According to r²SCAN, Ba3ZrSn2O9 [P-3m1, No. 164] has a high-frequency dielectric constant ε∞ of 4.28, an ionic dielectric constant ε_ion of 17.7, a refractive index n of 2.07, a refractive index anisotropy (Δn) of 0.002, a sub-bandgap reflectance of 0.121 and an electronic polarizability αe of 26.8 Å³ per formula unit. According to HSE, AgMgGaSe3 [Cm, No. 8] has a high-frequency dielectric constant ε∞ of 5.86, a refractive index n of 2.42, a refractive index anisotropy (Δn) of 0.030, a sub-bandgap reflectance of 0.173 and an electronic polarizability αe of 22.2 Å³ per formula unit. According to HSE, CaAg2ZrF8 [I-4, No. 82] has a high-frequency dielectric constant ε∞ of 2.49, a refractive index n of 1.58, a refractive index anisotropy (Δn) of 0.020, a sub-bandgap reflectance of 0.050 and an electronic polarizability αe of 13.3 Å³ per formula unit. At the r²SCAN level, CuAuAl2O4 [P-6m2, No. 187] shows a high-frequency dielectric constant ε∞ of 6.51, an ionic dielectric constant ε_ion of 4.00, a refractive index n of 2.55, a refractive index anisotropy (Δn) of 0.522, a sub-bandgap reflectance of 0.191 and an electronic polarizability αe of 13.0 Å³ per formula unit.